Computed values

Calculations on an added Sb atom (bonded to 2 O at 1.94 to 1.95 Å and 1 Si at 2.62 Å; 1.7 Å into the amorphous SiO2 from the interface) at a Si dangling bond (backed by two O and one Si) with Sb in place of the Si (charge 0; 1.7 Å into the amorphous SiO2 from the interface) in a stack of (110)Si/SiO2 structure with PBEsol ΔSCF on HSE06 geometries (remark: atoms' shifts narrowly missed their lab check; one small model of the interface) yield a difference of the Sb 3d binding energy from that of gaseous SbH3 (the solid's counted from the valence band maximum of Si, and the gas's from the vacuum level) of -6.18 eV.